Simulation summary

A tantalum–nitrogen defect pair (Ta_Hf–N_i) in monoclinic hafnia (No. 14) (charge -3, spin 1/2, about C1 symmetry, nucleus: Hf with 7 O at 2.04 to 2.24 Å, 3.48 Å from the atom with the most spin) was studied in PBEsol on HSE06 geometries (remark: hardly checked against measurements for such a metal; the isotropic part lacks core polarization), where its isotropic ¹⁷⁷Hf hyperfine coupling a equals 9.86 MHz and its axial ¹⁷⁷Hf hyperfine coupling b (A∥ = a + 2b) equals -0.25 MHz.